Computed values

We ran r2SCAN+rVV10 on the band of the O-H stretch of hydrogen-bonded OH bonded to Si (the higher in wavenumber of 2 such; one mode per cell) at the reacting site after the step O-HfCl3* + HCOOH → O-HfCl2(O2CH)* + HCl (earlier: HfCl4 binds at O-H and loses Cl as HCl) on Q³ α-cristobalite SiO₂(101) surface (4.9 SiOH nm⁻²) (cell area 1.6 nm²) (remark: such values missed their lab check in r2SCAN+rVV10; the product may have lower forms) and found that its vibrational frequency in the harmonic approximation is 3693 1/cm and its harmonic vibrational frequency upon H-to-D isotopic substitution is 2690 1/cm.